Simulation summary

HSE06 on r²SCAN+rVV10 geometries predicts that substitutional Mg on the Al site at the 180° domain wall lying in the (101̄0) plane of wurtzite AlN (the zigzag inversion boundary IDB*, at -2% biaxial strain across the polar axis, charge -1, one defect per 92 Å² of wall, wall moving held flat) (remark: not checked against measurements; uncorrected for its images' field, which can attract the wall) has a ΔE‡ of the domain-wall step through the defect, easier direction of 3.703 eV, a migration barrier for the domain-wall step through the defect, harder direction of 3.900 eV, an overall migration barrier of the domain wall past the defect in the easier direction of 3.899 eV and an overall barrier to wall passage through the defect, higher-barrier direction of 3.903 eV.

LDA on r²SCAN+rVV10 geometries predicts that N-bound H⁺ at the 180° (213̄0) DW in wz-GaN (an IDB* with a kink every 2½ cells, whose step moves those kinks, charge +1, one defect per 87 Å² of wall) (remark: not checked against measurements; uncorrected for its images' field, which can attract the wall) has a ΔE‡ of the domain-wall step through the defect, easier direction of 0.755 eV, a migration barrier for the domain-wall step through the defect, harder direction of 0.759 eV, an overall migration barrier of the domain wall past the defect in the easier direction of 1.764 eV and an overall barrier to wall passage through the defect, higher-barrier direction of 1.819 eV.

r²SCAN+rVV10 predicts that substitutional Nd on the Li site at the 180° (112̄0) domain wall of LiNbO₃ (R3c) (the Y wall, charge +2, defect at (0.25, 0.25, 0.25) of the non-polar parent's rhombohedral cell, one defect per 82 Å² of wall) (remark: not checked against measurements; uncorrected for its images' field, which can attract the wall) has a ΔE‡ of the domain-wall step through the defect, easier direction of 0.023 eV, a migration barrier for the domain-wall step through the defect, harder direction of 0.062 eV, an overall migration barrier of the domain wall past the defect in the easier direction of 0.307 eV and an overall barrier to wall passage through the defect, higher-barrier direction of 0.307 eV.

PBEsol on r²SCAN+rVV10 geometries predicts that substitutional Zr on the Al site at the 180° domain wall lying in the (213̄0) plane of wurtzite AlN (an IDB* with a kink every 2½ cells, whose step moves those kinks, charge +1, one defect per 82 Å² of wall) (remark: not checked against measurements; uncorrected for its images' field, which can attract the wall) has a ΔE‡ of the domain-wall step through the defect, easier direction of 0.644 eV, a migration barrier for the domain-wall step through the defect, harder direction of 0.654 eV, an overall migration barrier of the domain wall past the defect in the easier direction of 1.037 eV and an overall barrier to wall passage through the defect, higher-barrier direction of 1.049 eV.

r²SCAN on r²SCAN+rVV10 geometries gives an Al_Hf + V_O complex at the (010)-plane 180° domain wall in Pca2₁ orthorhombic HfO₂ (with the tetragonal pattern reversed and the polar layers in register, which is locally Pbca, charge +1, defect at (0, 0, 0) and (0.25, -0.25, 0.25) of the non-polar parent's cell, 3-fold O site, one defect per 53 Å² of wall, wall moving with oxygen crossing the cation plane) (remark: not checked against measurements; uncorrected for its images' field, which can attract the wall) a ΔE‡ of the domain-wall step through the defect, easier direction of 0.994 eV, a migration barrier for the domain-wall step through the defect, harder direction of 1.098 eV, an overall migration barrier of the domain wall past the defect in the easier direction of 1.158 eV and an overall barrier to wall passage through the defect, higher-barrier direction of 1.159 eV.

r²SCAN on r²SCAN+rVV10 geometries predicts that substitutional La on the Ga site at the 180° domain wall lying in the (101̄0) plane of wurtzite GaN (the zigzag inversion boundary IDB*, charge 0, one defect per 99 Å² of wall, wall moving held flat) (remark: not checked against measurements) has a ΔE‡ of the domain-wall step through the defect, easier direction of 3.469 eV, a migration barrier for the domain-wall step through the defect, harder direction of 3.750 eV, an overall migration barrier of the domain wall past the defect in the easier direction of 3.617 eV, an overall barrier to wall passage through the defect, higher-barrier direction of 3.750 eV and a domain-wall motion barrier without the defect, for the same wall area of 3.418 eV.

r²SCAN on r²SCAN+rVV10 geometries predicts that K on the Ba site at the 180° ferroelectric domain wall on the (100) plane in tetragonal BaTiO₃ (with a and b clamped to SrTiO3, charge -1, defect at (0, 0, 0) of the non-polar parent's cell, one defect per 65 Å² of wall, wall moving held flat) (remark: not checked against measurements; uncorrected for its images' field, which can attract the wall) has a ΔE‡ of the domain-wall step through the defect, easier direction of 0.359 eV, a migration barrier for the domain-wall step through the defect, harder direction of 0.361 eV, an overall migration barrier of the domain wall past the defect in the easier direction of 0.361 eV and an overall barrier to wall passage through the defect, higher-barrier direction of 0.361 eV.

PBEsol on r²SCAN+rVV10 geometries gives 180° domain wall on (010) in ferroelectric orthorhombic Pca2_1 HfO₂ with F substituted for O at the wall (with the tetragonal pattern kept and the polar layers in register, charge +1, defect at (0.25, 0.75, 0.25) of the non-polar parent's cell, 3-fold O site, one defect per 53 Å² of wall, wall moving with oxygen staying in its cation tetrahedron) (remark: not checked against measurements; uncorrected for its images' field, which can attract the wall) a ΔE‡ of the domain-wall step through the defect, easier direction of 0.277 eV, a migration barrier for the domain-wall step through the defect, harder direction of 0.277 eV, an overall migration barrier of the domain wall past the defect in the easier direction of 0.285 eV and an overall barrier to wall passage through the defect, higher-barrier direction of 0.289 eV.

r²SCAN+rVV10 gives a dopant–vacancy pair (Mg on Ti, vacancy on O) at the 180° domain wall parallel to (100) in tetragonal PbTiO₃ (with a and b clamped to SrTiO3, charge 0, defect at (0.5, 0.5, 0.5) and (0.5, 0, 0.5) of the non-polar parent's cell, one defect per 65 Å² of wall, wall moving held flat) (remark: not checked against measurements) a ΔE‡ of the domain-wall step through the defect, easier direction of 0.114 eV, a migration barrier for the domain-wall step through the defect, harder direction of 0.114 eV, an overall migration barrier of the domain wall past the defect in the easier direction of 0.786 eV, an overall barrier to wall passage through the defect, higher-barrier direction of 0.787 eV and a domain-wall motion barrier without the defect, for the same wall area of 0.317 eV.

r²SCAN+rVV10 predicts that substitutional As on the N site at the 180° domain wall lying in the (112̄0) plane of wurtzite AlN (the armchair inversion boundary, charge 0, one defect per 107 Å² of wall, wall moving held flat) (remark: not checked against measurements) has a ΔE‡ of the domain-wall step through the defect, easier direction of 1.794 eV, a migration barrier for the domain-wall step through the defect, harder direction of 1.794 eV, an overall migration barrier of the domain wall past the defect in the easier direction of 2.243 eV, an overall barrier to wall passage through the defect, higher-barrier direction of 2.243 eV and a domain-wall motion barrier without the defect, for the same wall area of 2.042 eV.

LDA on r²SCAN+rVV10 geometries predicts that an Ca_Hf + V_O complex at the (010)-plane 180° domain wall in Pca2₁ orthorhombic Hf₀.₅Zr₀.₅O₂ (with the tetragonal pattern reversed and the polar layers in register, which is locally Pbca, cations ordered in planes that alternate along c, charge 0, defect at (0, 0, 0) and (0.25, -0.25, 0.25) of the non-polar parent's cell, 3-fold O site, one defect per 53 Å² of wall, wall moving with oxygen crossing the cation plane) (remark: not checked against measurements) has a ΔE‡ of the domain-wall step through the defect, easier direction of 0.769 eV, a migration barrier for the domain-wall step through the defect, harder direction of 0.892 eV, an overall migration barrier of the domain wall past the defect in the easier direction of 0.845 eV, an overall barrier to wall passage through the defect, higher-barrier direction of 0.918 eV and a domain-wall motion barrier without the defect, for the same wall area of 0.766 eV.

r²SCAN on r²SCAN+rVV10 geometries predicts that substitutional Cr on the Al site at the 180° domain wall lying in the (112̄0) plane of wurtzite AlN (the armchair inversion boundary, charge 0, one defect per 107 Å² of wall, wall moving held flat) (remark: not checked against measurements) has a ΔE‡ of the domain-wall step through the defect, easier direction of 1.857 eV, a migration barrier for the domain-wall step through the defect, harder direction of 1.857 eV, an overall migration barrier of the domain wall past the defect in the easier direction of 2.272 eV, an overall barrier to wall passage through the defect, higher-barrier direction of 2.306 eV and a domain-wall motion barrier without the defect, for the same wall area of 2.048 eV.

LDA on r²SCAN+rVV10 geometries predicts that Ca on the Ba site at the 180° ferroelectric domain wall on the (100) plane in tetragonal BaTiO₃ (with a and b clamped to SrTiO3, charge 0, defect at (0, 0, 0) of the non-polar parent's cell, one defect per 65 Å² of wall, wall moving held flat) (remark: not checked against measurements; the defect partly reverses its neighbours; may not be converged with the cell's length) has a ΔE‡ of the domain-wall step through the defect, easier direction of 0.272 eV, a migration barrier for the domain-wall step through the defect, harder direction of 0.487 eV, an overall migration barrier of the domain wall past the defect in the easier direction of 0.488 eV and an overall barrier to wall passage through the defect, higher-barrier direction of 0.489 eV.

r²SCAN on r²SCAN+rVV10 geometries gives a vacant O site at the 180° domain wall lying in the (100) plane of the polar o-phase (Pca2₁) of Hf₀.₅Zr₀.₅O₂ (with the tetragonal pattern kept and the polar layers in register, cations ordered in planes that alternate along c, charge 0, defect at (0.25, 0.75, 0.25) of the non-polar parent's cell, 3-fold O site, one defect per 51 Å² of wall, wall moving with oxygen staying in its cation tetrahedron) (remark: not checked against measurements; the wall slides freely from some places; the fixed cell favours places midway through a step; depends on the cell's width) a ΔE‡ of the domain-wall step through the defect, easier direction of 0.058 eV, a migration barrier for the domain-wall step through the defect, harder direction of 0.069 eV, an overall migration barrier of the domain wall past the defect in the easier direction of 0.426 eV and an overall barrier to wall passage through the defect, higher-barrier direction of 0.447 eV.

r²SCAN on r²SCAN+rVV10 geometries gives a vacant O site at the 180° domain wall lying in the (110) plane of the polar o-phase (Pca2₁) of HfO₂ (with the tetragonal pattern reversed and the polar layers in register, charge 0, defect at (0.25, 0.75, 0.25) of the non-polar parent's cell, 3-fold O site, one defect per 73 Å² of wall, wall moving with oxygen crossing the cation plane) (remark: not checked against measurements; depends on the cell's width) a ΔE‡ of the domain-wall step through the defect, easier direction of 0.261 eV, a migration barrier for the domain-wall step through the defect, harder direction of 0.530 eV, an overall migration barrier of the domain wall past the defect in the easier direction of 0.604 eV, an overall barrier to wall passage through the defect, higher-barrier direction of 0.613 eV and a domain-wall motion barrier without the defect, for the same wall area of 0.283 eV.

r²SCAN on r²SCAN+rVV10 geometries gives Zn in place of Ga at the 180° domain wall on (10-10) in wurtzite GaN (the zigzag inversion boundary IDB*, charge -1, one defect per 99 Å² of wall, wall moving held flat) (remark: not checked against measurements; uncorrected for its images' field, which can attract the wall) a ΔE‡ of the domain-wall step through the defect, easier direction of 3.392 eV, a migration barrier for the domain-wall step through the defect, harder direction of 3.576 eV, an overall migration barrier of the domain wall past the defect in the easier direction of 3.549 eV and an overall barrier to wall passage through the defect, higher-barrier direction of 3.576 eV.